DFT results

MACE-MPA-0 (machine-learned potential) gives CaVNiAs2 [I-4m2] a K0 of 58 GPa.

r2SCAN+SOC gives ordered Cd0.25Hg0.25Zn0.5Se [I-4] an E_form of -0.7 eV/atom.